Simulation summary

Calculations on HfMoZrSnSe8 (P-1) with rev-vdW-DF2 yield an average volume per atom of 24.4 A^3/atom.